First-principles data

Q: What does PBEsol ΔSCF on r²SCAN+rVV10 geometries give for a surface Mo atom (bonded to 2 H and 10 Mo; 0.1 Å above the adsorbate-free surface's top heavy atom) beside intact adsorbed H2 on clean Mo(110) (coverage 0.89 × 10¹⁴ cm⁻²) (remark: at best metastable, as a reacted form is lower)?
A: The E$_{B}$(Mo 3d5/2) (E$_{F}$ = 0, calibrated to one experimental line) is 227.55 eV and the Mo 3d5/2 binding energy shift relative to the substrate peak is -0.34 eV.

Task: estimate the r²SCAN ΔSCF on r²SCAN+rVV10 geometries result for a Mo atom (in Cl4Mo; bonded to 4 Cl, and to O of the surface) of the adsorbed product of the step O-H* + MoCl5 → O-MoCl4* + HCl on SiO$_{2}$(101) (α-cristobalite, single SiOH: 4.9 nm⁻²) (coverage 0.61 × 10¹⁴ cm⁻²) (remark: its lab check passed, but had no case like this; its calibration, in a metal, may not carry over; the product may have lower forms; less sure, as electrons probably drifted into a level that the hole pulls down; about the mean of a spin-split line; functionals disagree widely; less sure for a transition metal in a compound).
Answer: Mo 3d5/2 binding energy (referenced to the vacuum level of the adsorbate-free surface, calibrated to one measured line) 238.59 eV

Q: What does RPBE ΔSCF on r²SCAN+rVV10 geometries give for a Mo atom (bonded to 5 Cl, and to O of the surface) of intact adsorbed MoCl5 on (2×2)-O/Ru(0001) (0.25 ML, hcp hollow) (coverage 0.99 × 10¹⁴ cm⁻²) (remark: its lab check passed, but had no case like this; its calibration, in a metal, may not carry over; at best metastable, as a reacted form is lower; about the mean of a spin-split line; less sure for a transition metal in a compound)?
A: The E$_{B}$(Mo 3d5/2) (E$_{F}$ = 0, calibrated to one experimental line) is 228.63 eV.

Q: What does PBEsol ΔSCF on r²SCAN+rVV10 geometries give for a Mo atom (in MoO2; bonded to 2 O, and to 4 Pt of the surface) of the adsorbed product of the step MoO2Cl* → MoO2* + Cl* (earlier: MoO2Cl2 dissociates at its bond to Cl) on clean Pt(111) (coverage 0.94 × 10¹⁴ cm⁻²) (remark: its lab check passed, but had no case like this; the program warned about the relaxation's electronic state; its calibration, in a metal, may not carry over; the product may have lower forms; less sure for a transition metal in a compound)?
A: The E$_{B}$(Mo 3d5/2) (E$_{F}$ = 0, calibrated to one experimental line) is 229.12 eV.